compound  system  theory  remark  result
SiOCN (amorphous, 11 at% H, model formula Si₄₀O₄₀N₁₈C₁₀H₁₄)  one Ar atom, at one cell's bottleneck, in a ring of 9 Si, 6 N and 3 O atoms, centred 1.59 Å from the nearest atom of the undisturbed glass, closest contact Ar to H 2.31 Å  rev-vdW-DF2 on r²SCAN+rVV10 geometries  not checked against measurements; the glass is a bond-switching model  permeation barrier (highest point on the lowest-barrier path through the glass, relative to the free gas) 1.18 eV; ETS − E_min for diffusion (TS: highest point of the easiest path through the glass, min: lowest-energy site) 1.45 eV
clean (111) surface of copper  methoxo(methyl)bis(methylcyclopentadienyl)hafnium adsorbed, 1.48 nm² cell  transition-state theory on rev-vdW-DF2//r²SCAN+rVV10  this method missed its lab check on desorption  Arrhenius E_des for intact molecular desorption at 250 °C 0.82 eV; log10 of the rate coefficient for molecular desorption in s⁻¹ at 150 °C 8.3; log10 of the rate coefficient for molecular desorption in s⁻¹ at 250 °C 10.2; log10 of the rate coefficient for molecular desorption in s⁻¹ at 350 °C 11.5; log10 of the rate coefficient for molecular desorption in s⁻¹ at 450 °C 12.4